Simulation summary

Si, Sc_i, charge state +1, S = 1, approximately C_3v symmetry by PBEsol on HSE06 geometries (remark: the ground state is unsure) => sum of Sc atomic spin populations 0.37 electrons, sum of Si atomic spin populations 1.63 electrons
B2 TiRe by PBEsol + Boltzmann transport with electron-phonon scattering (remark: the same calculation in r2SCAN missed its lab check on Hall coefficients for a constant mean free path) => ordinary Hall coefficient for ωcτ ≪ 1 at 295 K (RH < 0 for electrons) 1.53 ×10⁻¹⁰ m³/C, μ_Hall (T = 295 K, e-ph scattering only) 29 cm²/(V s)
InGaZnO4 [No. 10], Li_Zn-Al_Zn, ordered cation arrangement, most stable geometry at each charge q by DD-r2SCAN (remark: not checked against measurements) => (0/+1) thermodynamic transition level above the valence band edge 0.85 eV, d(ET − EV)/dp, +1/0 level -26 meV/GPa, pressure derivative of the (+1/0) level depth below the conduction-band minimum 49 meV/GPa
the gas-phase ion-pair formation e⁻ + TaHF → TaF⁺ + H⁻ + e⁻ by CCSD(T)//ωB97X-D3(BJ) (remark: not checked against measurements; a ground state's spin is unsure) => thermodynamic threshold energy at 0 K 9.64 eV